Calculated properties

Rb2CdF2I2 (space group I4/mmm), -1.5% biaxial strain in the (001) plane, other dimensions held / PBEsol / low-frequency dielectric constant: 7
CdZn4Te5 (space group R3m) / LDA / hole conductivity effective mass (directional harmonic mean): 0.225 mₑ
Ba2AuIn3 (space group Cm), P = 4 GPa / r2SCAN / lowest optical-branch frequency at the BZ center (negative for an imaginary mode): 48.20 1/cm
AgTlTe (space group P4/nmm) / PBEsol / energy relative to the Pnma phase: 13.07 meV atom⁻¹
Ca4ZnSe5 (space group R-3m) / LDA / hole conductivity effective mass (directional harmonic mean): 0.378 mₑ
MgTaRh2 (space group P4/mmm) / TM / mean density of states in a window of roughly ±0.2 eV centred on EF: 0.782 states/eV per atom / average electron speed at the Fermi level: 3.804 10⁵ m/s
Pd2Ni2GeSi (space group P4mm) / LAK (remark: doubtful: it includes the strain energy of another functional's geometry) / formation energy from the elements: -0.4 eV/atom
AlNbO4 (space group Cmmm) / HSE06 / calculated electronic band gap: 3.1 eV
NiPtF6 (space group R-3), (10-10) biaxial strain, ε∥ = +1.5%, ε⊥ = 0 / r2SCAN+rVV10 / total magnetic moment per atom: 0.2 Bohr magnetons per atom; vs lab value: unstrained NiPtF6 (LiSbF6 type, R-3): saturation moment per atom 0.136 μB (4.2 K, magnetization vs 1/H)
Ag2Al2STe2Se (space group C2) / LDA (remark: doubtful: it includes the strain energy of another functional's geometry) / formation energy from the elements: -0.4 eV/atom
Ag2NiSi (space group P6_3/mmc) / LDA / formation energy from the elements: 0.0 eV/atom
V2Cu3Ir3 (space group P-6m2) / PBEsol / electrical resistivity at 300 K: 36 μΩ·cm
Sr2MnO2Cl2 (space group I4/mmm), +1.6% uniaxial strain along [001], other dimensions held / r2SCAN / lowest optical-branch frequency at the BZ center (negative for an imaginary mode): 86.76 1/cm
Cs2AgCl (space group R3m) / PBEsol / average volume per atom: 45 A^3/atom
PdCuSbO (space group P4/nmm) / r2SCAN / mean density of states in a window of roughly ±0.2 eV centred on EF: 0.518 states/eV per atom
MgSi (space group Cmcm) / r2SCAN / calculated electronic band gap: 0.0 eV